First-principles data

Cu₅FeSc₄Al₂O₁₃ in P6̄m2 by r2SCAN+U => V/N 11.8 Å^3/atom
Zn2GaMoO5 in R3m by r2SCAN+U => magnetic moment 0.00 μB per atom
Co₄Sn₅ in P2/m by r2SCAN meta-GGA (remark: the magnetic order is undecided) => largest local moment 1.97 Bohr magnetons, magnetization 0.39 T, abs(P(E_F)) 48 %, E(lowest non-FM order) − E(FM) 0.0 meV per magnetic atom
La₄CuMn₃P₃O₄Te in P4/nmm by r2SCAN meta-GGA => elastic shear modulus 42 GPa, Young modulus 108 GPa
MoMn₄C₂ in C2/c by r2SCAN meta-GGA => largest local moment 3.22 Bohr magnetons, magnetization 0.15 T, abs(P(E_F)) 10 %, E(lowest non-FM order) − E(FM) -67 meV per magnetic atom
Sr₃WCr₂MnCu₂ in P3̄m1 by r2SCAN meta-GGA => density ρ 5.21 g/cc, formation energy ΔE_cp relative to the most competing phases 122 meV/atom, cohesive energy 3.41 eV per atom, density of states at the Fermi level 0.48 per eV per atom
Ta₂B₂C in P6̄m2 by r2SCAN meta-GGA => bulk elastic modulus 323 GPa
Ga₃Te₂ in R3m by r2SCAN+rVV10 => V/N 34.0 Å^3/atom
Ba₃Sr₄La₃Gd₃NiTe₁₂ in P1 by r2SCAN meta-GGA (remark: the magnetic order is undecided) => largest local moment 7.10 Bohr magnetons, magnetization 0.28 T, abs(P(E_F)) 1 %, E(lowest non-FM order) − E(FM) 2 meV per magnetic atom
Y₂SbS₃ in P3̄m1 by r2SCAN meta-GGA => high-frequency dielectric constant ε_∞ (r2SCAN) 6.97
Bi2Cu2O5 in C2/c by r2SCAN+rVV10 => computed E_g^dir 1.25 eV
Heusler Co2MnGa in Fm-3m by r2SCAN meta-GGA => bulk elastic modulus 192 GPa